Simulation summary

With DFT (r2SCAN), we obtain for InRuLa$_{2}$ [Amm2, #38] a R at λ = 450 nm of 55 %, a R at λ = 550 nm of 58 %, a R at λ = 633 nm of 57 % and a R at λ = 650 nm of 57 %.
Calculations on CoMnTi$_{2}$ [Fm$\bar{3}$m, #225] with DFT (r2SCAN) yield a R at λ = 450 nm of 61 %, a R at λ = 550 nm of 56 %, a R at λ = 633 nm of 56 % and a R at λ = 650 nm of 56 %.
Calculations on Ni2PdZn3 [P4/mmm] with DFT (r2SCAN) yield a R at λ = 450 nm of 45 %, a R at λ = 550 nm of 55 %, a R at λ = 633 nm of 61 % and a R at λ = 650 nm of 62 %.
With DFT (r2SCAN), we obtain for V4GaSiC2 [P-6m2] a R at λ = 450 nm of 49 %, a R at λ = 550 nm of 46 %, a R at λ = 633 nm of 48 % and a R at λ = 650 nm of 49 %.
Calculations on Ba2Pd4Zn3Ga [P-4m2] with DFT (r2SCAN) yield a R at λ = 450 nm of 49 %, a R at λ = 550 nm of 62 %, a R at λ = 633 nm of 63 % and a R at λ = 650 nm of 64 %.
With DFT (r2SCAN), we obtain for CuPd$_{4}$Mg$_{2}$Sb [R$\bar{3}$m, #166] a R at λ = 450 nm of 41 %, a R at λ = 550 nm of 54 %, a R at λ = 633 nm of 58 % and a R at λ = 650 nm of 59 %.
Calculations on Zn$_{4}$AuCu$_{2}$Pt [Pmm2, #25] with DFT (r2SCAN) yield a R at λ = 450 nm of 54 %, a R at λ = 550 nm of 71 %, a R at λ = 633 nm of 80 % and a R at λ = 650 nm of 82 %.
Calculations on Cu2SeS [I-42d] with DFT (r2SCAN) yield a R at λ = 450 nm of 24 %, a R at λ = 550 nm of 80 %, a R at λ = 633 nm of 86 % and a R at λ = 650 nm of 87 %.
Calculations on Zn$_{2}$Au$_{2}$Sc [P2$_{1}$/m, #11] with DFT (r2SCAN) yield a R at λ = 450 nm of 55 %, a R at λ = 550 nm of 58 %, a R at λ = 633 nm of 64 % and a R at λ = 650 nm of 65 %.
Calculations on PdMg$_{2}$Sc$_{2}$ [I4/mmm, #139] with DFT (r2SCAN) yield a R at λ = 450 nm of 47 %, a R at λ = 550 nm of 56 %, a R at λ = 633 nm of 63 % and a R at λ = 650 nm of 64 %.
With DFT (r2SCAN), we obtain for In$_{3}$SeS$_{3}$ [I$\bar{4}$3m, #217] a R at λ = 450 nm of 31 %, a R at λ = 550 nm of 24 %, a R at λ = 633 nm of 19 % and a R at λ = 650 nm of 18 %.
Calculations on Ga$_{2}$FeTa$_{6}$ [P$\bar{6}$2m, #189] with DFT (r2SCAN) yield a R at λ = 450 nm of 51 %, a R at λ = 550 nm of 53 %, a R at λ = 633 nm of 56 % and a R at λ = 650 nm of 57 %.